Simulation summary

hydroxylated monoclinic HfO2(001), with 7.6 bridging OH per nm², C atom (bonded to 3 F and C; C-F 1.33 to 1.37 Å, C-C 1.53 Å) of intact adsorbed hexafluoroacetylacetone (enol), coverage 0.95 per nm²
functional: r²SCAN ΔSCF on r²SCAN+rVV10 geometries
remark: its lab check passed, but had no case like this; at best metastable, as a reacted form is lower
C 1s core ionization energy (relative to the vacuum level of the surface with no adsorbate, calibrated using one experimental peak): 297.24 eV

zinc blende ZnO with Li on 16.7% of the cation sites and Sc on 16.7% of the cation sites, stress-free, one quasi-random Zn32Li8Sc8O48 cell
functional: r²SCAN+rVV10
Zn effective coordination number: 3.9
average bond length lav of Zn: 1.964 Å
Sc effective coordination number: 4.0
average bond length lav of Sc: 1.981 Å
Li effective coordination number: 3.8
average bond length lav of Li: 1.961 Å

wurtzite zinc monoxide (#186), Hᵢ-N_O, net spin 1 μB at charge +1 and 0 μB at charge 0, in a metastable form at charge 0
functional: HSE06
remark: such energies were too low in their lab check
vertical emission energy for radiative capture of an electron by the defect in charge state +1: 1.07 eV
E_abs for hole photoemission to the valence band from q = +1 (vertical): 1.47 eV

amorphous Ga-Zn oxide (Ga:Zn = 2:1), O atom (neighbours Ga at 1.77 Å (which has 4 O), Ga at 1.85 Å (3 O), Zn at 2.20 Å (5 O); 3.14 Å from the defect) at an O vacancy (charge 0; the missing O was bonded to 2 Ga and 2 Zn; nearest metals Ga at 1.6 Å, Ga at 1.8 Å, Zn at 2.5 Å, Zn at 2.6 Å and Zn at 2.8 Å)
functional: r²SCAN
remark: not checked against measurements; a learned potential made the glass; with the core hole its sign may differ
initial-state O 1s binding energy relative to the average for oxygen in the defect-free film: -0.91 eV
initial-state O 1s core-level binding energy shift relative to the same atom in the defect-free structure: -0.47 eV

a-InZnO (In:Zn = 1:3), Zn atom (neighbours O at 1.96, 1.99 and 2.04 Å; nearest metal Zn at 2.79 Å; 5.29 Å from the defect) with the most spin in its sphere at an O vacancy holding one H (charge 0; as H on metal; the missing O was bonded to 4 Zn; nearest metals Zn at 1.9 Å, Zn at 2.1 Å, Zn at 2.1 Å, Zn at 2.7 Å and Zn at 3.3 Å)
functional: LAK on r²SCAN geometries
remark: a learned potential made the glass; the structure isn't a minimum in HSE06; it may ionize in a larger cell; this form is never the stable one in HSE06
s contribution to the local spin moment in the PAW sphere: 0.097 electrons
p-orbital spin population in the atom's PAW sphere: 0.068 electrons
nd↑ − nd↓ in the atom's PAW sphere: -0.010 electrons

bare Ta(110), surface Ta atom (bonded to 10 Ta, and to Cl and Hf of the adsorbate; 0.1 Å below the adsorbate-free surface's top heavy atom; one of 2 alike) beside intact adsorbed HfCl4, coverage 0.81 per nm²
functional: PBEsol ΔSCF on r²SCAN+rVV10 geometries
remark: its lab check passed, but had no case like this; partly dissociated, with a bond stretched by over 18%
Ta 4f7/2 binding energy (referenced to the Fermi level, calibrated to one measured line): 21.69 eV
Ta 4f7/2 relative binding energy (substrate line set to zero): 0.13 eV

Mo atom dissolved interstitially in amorphous SrTiO₃, charge +5, Fermi level at mid-gap, mean over cells' lowest sites
functional: r²SCAN+rVV10 on r²SCAN geometries
remark: not checked against measurements; a learned potential made the glass
E_sol vs. bulk Mo: -0.81 eV
solution energy referenced to the isolated Mo atom: -6.80 eV

Zr atom dissolved interstitially in amorphous Ta₅₀Si₂₀N₃₀, relaxed from the largest voids, mean over sites
functional: r²SCAN
remark: not checked against measurements; a learned potential made the glass
E_sol vs. bulk Zr: -0.57 eV

bond-breaking step CH₃CH(CH₃)OH* → CH₃C(CH₃)OH* + H* on chlorine-precovered molybdenum (110), 8.0 Cl nm⁻², 1.12 nm² cell
functional: rev-vdW-DF2
remark: the layer rearranges into a higher form than its reference, and a lower one may exist; the barrier may be too low, as DFT didn't follow the whole path
C–H distance in the transition state, breaking bond: 1.86 Å
magnitude of the TS imaginary frequency with the slab atoms held fixed: 601 cm⁻¹
transition-state net Bader charge of the adsorbate: 0.08 e
E_ZPE(TS) − E_ZPE(IS): -0.21 eV

CH₃CH₂CH₃_ads → CH₃CH₂CH₂_ads + H_ads on silicon-terminated Mo₅Si₃(110)
functional: rev-vdW-DF2
remark: this method missed its lab check
ETS − EIS, with the adsorbed reactant as initial state: 1.02 eV
Ea,app (from the gas-phase reactant): 0.69 eV

splitting of the silicon model compound Si(SiH₃)₂(OH)-SiH₃ at the Si-Si bond by the OH⁻ anion in water, 4 further explicit waters, etchant at 1 mol/L, associative path
functional: ωB97M-V/C-PCM//B3LYP-D4
remark: this method missed its lab check
G(reactant complex) − G(separated reactants) at 25 °C: -17.3 kJ/mol
G(TS1) − G(separated reactants) for Si–O bond formation with H transfer at 25 °C: 27.4 kJ/mol
G(first intermediate, adduct) − G(separated reactants) at 25 °C: 7.6 kJ/mol
Gibbs energy change from the separated reactants to transition state 2 (Si–Si bond scission) at 25 °C: 19.8 kJ/mol
Gibbs energy of the 2nd intermediate with respect to the infinitely separated reactants at 25 °C (bond ruptured, new group attached to the centre): -4.0 kJ/mol
ΔG(TS3, H transfer) vs. separated reactants at 25 °C: 0.5 kJ/mol

ordered Hf₀.₅Zr₀.₅O₂ (#7), Sc_Hf-Al_Zr, polar orthorhombic phase, Hf and Zr in alternate (001) planes, charge -1, spin 1/2, about C1 symmetry, nucleus: Zr with 7 O at 2.03 to 2.31 Å, 4.72 Å from the atom with the most spin
functional: DD-PBE0 on HSE06 geometries
remark: this charge is never the stable one; the isotropic part lacks core polarization
anisotropic component (A∥ − A_iso)/2 of the ⁹¹Zr hyperfine tensor: -0.75 MHz